r2SCAN meta-GGA predicts that Ag at a Σ = 5 (001) twist boundary in fcc Rh (Rh-site substitution at the loosest site, GB area per solute 0.72 nm²) (remark: this method missed its lab check) has a dopant or impurity segregation energy, bulk Rh substitutional site as zero (negative if trapped) of -0.71 eV.